Computed values

B1 Rb1 S2(11-20) slab (space group R-3c, No. 167), 7.9 Å thick film; hybrid DFT (HSE06); calculated min. direct gap 3.718 eV
Cs4Cl3Br (space group Cmmm), S substituting for Cl (site 2 of 2), 1 in 12; hybrid DFT (HSE06); unit cell dimension a 10.07 angstrom; lattice parameter b 14.26 angstrom; cell length c 5.055 angstrom; average bond length at the dopant site (6 nearest neighbors) 3.619 angstrom; lattice volume change on a per-atom basis 0.491 %